formula, symmetry, system, theory, remark, result
orthorhombic YRu2GeC, Cmcm, -, HSE06 hybrid DFT, -, bulk modulus K 184 GPa
monoclinic RbCo3O6, C2/m, -, r2SCAN meta-GGA, without LO-TO splitting, highest Γ-point phonon frequency 598 cm-1
Y2SnC, P63/mmc, "(11-20) surface, 5.4 Å film", DFT (PBEsol), doubtful, electronic density of states near the Fermi level (within about 0.2 eV) 0.578 states/eV per atom
HfNi2Ru4Zn, Amm2, -, r2SCAN meta-GGA, -, mean bond length at the Ru site for 12-fold coordination 2.683 Å
Rh2Ga5, C2/c, "(001) surface, 10.7 Å film", HSE06 hybrid DFT, -, theoretical VBM–CBM gap 0.00 eV
tetragonal BaAl2S4(1 0 0) slab, I422, 3.8 Å film, HSEsol+SOC, -, E_vac − E_CBM 2.55 eV
monoclinic BiTeS, C2/m, -, DFT (PBEsol), "doubtful: the k-mesh, or the interpolation on it, may be too coarse", c-axis lattice parameter 5.630 Å; average distance from each atom to its closest neighbor 2.755 Å
trigonal CsScCdCl6(11-20) slab, P312, 6.7 Å film, PET-OMat-S (machine-learned potential), -, surface formation energy 0.11 J/m^2
tetragonal TaNb2Mo5, I4/mmm, -, DFT (PBEsol), -, lowest zone-center optical phonon frequency (negative if imaginary) 131.2 cm-1
trigonal HfNbMo2N4, P3m1, "neutral Nb-on-Hf antisite defect (Nb_Hf), 32-atom cell, from the pure elements", HSE06 hybrid DFT, doubtful: it includes the strain energy of another functional's geometry, ΔE_f 0.44 eV
tetragonal Mg2Rh5NiB2, P4/mbm, -, HISS, -, electronic density of states near the Fermi level (within about 0.4 eV) 0.236 states/eV per atom; electron spin polarization in an energy window around E_F -4.49 %; max. atomic spin moment m_s 1.423 Bohr magnetons
orthorhombic MgZnTe2(0 0 1) slab, Pnma, 11.5 Å film, HSE06 hybrid DFT, -, surface formation energy 0.31 J/m^2